formula  system  method  remark  shift in adsorption energy vs. the clean surface (positive if weaker) [eV]
HCOOH adsorbed on the Mo(321) surface with 2.4 preadsorbed Cp ligands per nm²  supercell area of 1.67 nm²  r2SCAN+rVV10//rev-vdW-DF2  the same calculation in rev-vdW-DF2 missed its lab check on clean surfaces; the layer has a lower arrangement that the search missed; the clean surface's cell may differ in width  0.10
Rh(EtCp)(CO)2 adsorbed on Rh(111) precovered with 10.2 O per nm²  1.57 nm² cell  rev-vdW-DF2  this method missed its lab check on clean surfaces; it may split as it lands  0.94
Al(C2H5)3 adsorbed on Al/Sc-terminated Al3Sc(111) precovered with 5.2 I per nm²  1.16 nm² cell  optB88-vdW//rev-vdW-DF2  the same calculation in rev-vdW-DF2 missed its lab check on clean surfaces; it binds differently on the clean surface  0.56
NH2NH on Ru(0001) + 3.1 Me-amd/nm² precoverage  1.59 nm² cell, Me-amd: N,N'-dimethylacetamidinate  RPBE//rev-vdW-DF2  the same calculation in rev-vdW-DF2 missed its lab check on clean surfaces; the clean surface's cell may differ in width  1.29
SiH2I2 on the Si-terminated IrSi(011) surface (axes b < a < c) with a precoverage of 8.3 I per nm²  supercell area of 1.57 nm²  r2SCAN+rVV10//rev-vdW-DF2  the same calculation in rev-vdW-DF2 missed its lab check on clean surfaces; an adsorbed state may be short-lived; it may split as it lands; it binds differently on the clean surface  0.24
N2O on CH2CHCH2/Ir(111) at a precoverage of 2.9 CH2CHCH2/nm²  supercell area of 1.03 nm²  rev-vdW-DF2  this method missed its lab check on clean surfaces  -0.42
SiH2I2(ads) on (Ni,Si)-terminated NiSi(111) with PF3(ads) already present at 2.6 nm⁻²  supercell area of 1.16 nm²  rev-vdW-DF2  this method missed its lab check on clean surfaces; it may split as it lands; an adsorbed state may be short-lived  0.22
atomic H adsorbed on Si-terminated CoSi2(111) precovered with 1.3 iPr-amd per nm²  1.49 nm² cell, iPr-amd: N,N'-diisopropylacetamidinate  RPBE//rev-vdW-DF2  the same calculation in rev-vdW-DF2 missed its lab check on clean surfaces; the clean surface's cell may differ in width  0.03